We ran HSE06 on a (101)-oriented surface of Hf2Ti4In2C in I4/mmm (14.7 Å film) and found that its density of states within about 0.2 eV of the Fermi energy is 0.638 states/eV per atom.